[HISS] interstitial H in amorphous InGaZnO4 of low density (5.53 g/cm³), 168-atom sample no. 3, Fermi level at the conduction band minimum, against ½H2 (remark: a learned potential made the glass; the activation energy is too high, to judge by measurements; the highest saddle's energy is only estimated): sum of the lowest formation energy and the long-range migration barrier, charge +1 = 0.77 eV